Calculated properties

A surface Si atom (bonded to 3 Si, and to S of the adsorbate; 0.3 Å below the adsorbate-free surface's top heavy atom) beside reacted EtSH (split into C2H5S (on Si) and H (on Si)) on Si(100)-p(2×2) (clean, buckled dimers) (at a coverage of 0.85/nm²) was studied in HSE06 ΔSCF on r²SCAN+rVV10 geometries (remark: its lab check passed, but had no case like this; other products may be lower), where its Si 2p3/2 XPS binding energy referred to the vacuum level of the surface before adsorption and calibrated to a single measured peak equals 104.93 eV and its Si 2p3/2 CLS relative to the substrate component equals 0.64 eV.
Within RPBE//r²SCAN+rVV10, fully dehydroxylated, siloxane-bridged α-quartz SiO$_{2}$(0001) following uptake of 3.5 HBr/nm² on the clean surface (surface unit cell of 1.44 nm²) (remark: a rebuilt layer, which a real surface needn't reach) is found to have a ΔE$_{vac}$ vs. the unmodified surface (referenced to the potential deep in the slab) of -0.54 eV.
an O vacancy in amorphous In-Ga-Zn oxide (In:Ga:Zn = 10:1:1) (25 sampled sites that can trap electrons, Fermi level at the conduction band minimum) was studied in hybrid DFT (HSE06) (remark: a learned potential made the glass; not checked against measurements), where its percentage of sites with q = +2 as the lowest-energy charge state equals 88 % and its percentage of sites with q = 0 as the lowest-energy charge state equals 12 %.
Within HISS, oxygen vacancy near the interface of silicon (001) with Al$_{2}$O$_{3}$ (0.2 Å into the amorphous Al2O3 from interface 1, the upper (001) face of Si against Al2O3, total charge +1, reaction: H in the O vacancy → the vacancy + H on a nearby anion) (remark: one path at one site in one model; more than one step, with one saddle converged; not checked against measurements) is found to have a forward activation energy of 2.21 eV and an E$_{a}$,rev of 2.18 eV.
Within PBE0-D3(BJ), the gas-phase reaction SiCl → Si + Cl is found to have a reactant Si-Cl distance to the leaving group of 2.068 Å, a summed Wiberg-Mayer bond order to the departing ligand of 1.19, a compliance-based force constant of the bond that breaks of 258 N/m, a Bader charge of the leaving ligand in the reactant of -0.76 e and an electronic dissociation energy with fragments kept at their geometries in the reactant of 432 kJ/mol.
boron adatom on boron-precovered rhodium (111) (23.8 × 10¹⁴ preadsorbed atoms/cm²) (1.01 nm² surface supercell) was studied in RPBE//rev-vdW-DF2 (remark: the same calculation in rev-vdW-DF2 missed its lab check on clean surfaces; the surface itself rearranges; the layer has a lower arrangement that the search missed), where its formation energy referenced to gas-phase BH$_{3}$ and H$_{2}$ equals -1.68 eV and its E$_{ads}$ − E$_{ads}$(clean surface), positive if weaker equals -0.73 eV.
Within optB88-vdW//rev-vdW-DF2, the carbon-depositing step CCHCHCH(C)O* → CCHCHCHO* + C* on the (10-11) face of ruthenium (remark: the same calculation in rev-vdW-DF2 missed its lab check) is found to have an energy barrier for the surface reaction from the adsorbed initial state of 0.57 eV.
Within RPBE-D3//r²SCAN+rVV10, WF$_{6}$ on freestanding 1L-MoS$_{2}$ (molecular adsorption, coverage 0.72 nm⁻²) (remark: not checked against measurements) is found to have an adsorption energy E$_{ads}$ (negative = exothermic) of -0.31 eV.